First-principles data

compound	case	theory	remark	result
amorphous SiO2 surface at a coverage of 4.1 Si-CH3 groups per nm²	surface Si atom (bonded to 3 O, and to O of the adsorbate; 2.1 Å below the adsorbate-free surface's top heavy atom) beside reacted CO2 (turned into C2H3O2 (with CH3 from the slab, on Si)), coverage 0.69 per nm²	PBEsol ΔSCF on r2SCAN+rVV10 geometries	its lab check passed, but had no case like this; one small patch, and a learned potential made the glass; other products may be lower	Si 2p3/2 core-level binding energy (CLBE, from the surface's pre-adsorption vacuum level, aligned to one measured peak) 107.67 eV; E_B(Si 2p3/2) − E_B(substrate Si 2p3/2) -0.17 eV
dimerized Si(100) (2×1) fully covered by NH2/H pairs, one per dimer, with the NH2 groups in line along one side of the row	surface Si atom (bonded to H and 2 Si, and to C of the adsorbate; 1.6 Å below the adsorbate-free surface's top heavy atom) beside reacted acetylacetone (enol) (inserted into a surface Si-Si bond), coverage 0.85 per nm²	r2SCAN ΔSCF on r2SCAN+rVV10 geometries	other products may be lower	Si 2p3/2 core-level binding energy (CLBE, from the surface's pre-adsorption vacuum level, aligned to one measured peak) 103.80 eV; E_B(Si 2p3/2) − E_B(substrate Si 2p3/2) 0.55 eV; initial-state part of BE(Si 2p3/2) − BE(substrate Si 2p3/2) 0.13 eV; Si 2p3/2 core-level shift from the substrate line (final-state part only) 0.42 eV
bare CoSi2(111), ending in a Si-Co-Si trilayer	surface Si atom (bonded to 3 Co and Si, and to C of the adsorbate; level with the adsorbate-free surface's top heavy atom) beside intact adsorbed HCHO, coverage 0.91 per nm²	PBEsol ΔSCF on r2SCAN+rVV10 geometries	its lab check passed, but had no case like this	Fermi-referenced Si 2p3/2 XPS binding energy calibrated to a single measured peak 99.19 eV; E_B(Si 2p3/2) − E_B(substrate Si 2p3/2) -0.38 eV
clean β-Si3N4(0001) surface	surface Si atom (bonded to 3 N, and to C of the adsorbate; 0.2 Å below the adsorbate-free surface's top heavy atom; one of 3 alike) beside reacted GaMe3 (split into Ga (on N) and 3 × CH3 (on Si)), coverage 0.67 per nm²	HSE06 ΔSCF on r2SCAN+rVV10 geometries	its lab check passed, but had no case like this; the surface is metastable, as it has a lower form; other products may be lower	Si 2p3/2 core-level binding energy (CLBE, from the surface's pre-adsorption vacuum level, aligned to one measured peak) 107.01 eV; E_B(Si 2p3/2) − E_B(substrate Si 2p3/2) 0.20 eV
surface-hydroxylated (0001) α-Al2O3 (areal density of bridging OH = 15.3 nm⁻²)	Si atom (in Cl5Si2; bonded to 3 Cl and Si) of the adsorbed product of the step O-H* + Si2Cl6 → O-Si(SiCl3)Cl2* + HCl (SiCl3 = trichlorosilyl), coverage 0.73 per nm²	r2SCAN ΔSCF on r2SCAN+rVV10 geometries	its lab check passed, but had no case like this; the product may have lower forms	Si 2p3/2 core-level binding energy (CLBE, from the surface's pre-adsorption vacuum level, aligned to one measured peak) 105.95 eV
clean (001)-oriented C54 TiSi2 surface	surface Si atom (bonded to 2 Si and 4 Ti, and to C of the adsorbate; level with the adsorbate-free surface's top heavy atom) beside intact adsorbed acetic acid, coverage 0.64 per nm²	PBEsol ΔSCF on r2SCAN+rVV10 geometries	its lab check passed, but had no case like this; the thin slab distorts; the surface is metastable, as it has a lower form	Fermi-referenced Si 2p3/2 XPS binding energy calibrated to a single measured peak 99.44 eV; E_B(Si 2p3/2) − E_B(substrate Si 2p3/2) 0.29 eV
bare, unpassivated NiSi(010) (space group No. 62, Pnma setting, b shortest)	surface Si atom (bonded to 4 Ni and Si, and to N of the adsorbate; level with the adsorbate-free surface's top heavy atom) beside intact adsorbed HNMe2, coverage 0.89 per nm²	RPBE ΔSCF on r2SCAN+rVV10 geometries	its lab check passed, but had no case like this; the thin slab distorts; the surface is metastable, as it has a lower form	Fermi-referenced Si 2p3/2 XPS binding energy calibrated to a single measured peak 99.88 eV; E_B(Si 2p3/2) − E_B(substrate Si 2p3/2) 0.21 eV
bare amorphous InGaZnO4	Si atom (bonded to 3 H and N, and to O of the surface) of intact adsorbed SiH3(NMe2), coverage 0.86 per nm²	PBEsol ΔSCF on r2SCAN+rVV10 geometries	its lab check passed, but had no case like this; one small patch, and a learned potential made the glass; at best metastable, as a reacted form is lower	Si 2p3/2 core-level binding energy (CLBE, from the surface's pre-adsorption vacuum level, aligned to one measured peak) 106.58 eV